hexagonal lanthanum lutetium scandium oxide La2LuScO6 (P-6m2)
functional: MACE-MPA-0 (machine-learned potential)
enthalpy of formation: -3.4 eV atom⁻¹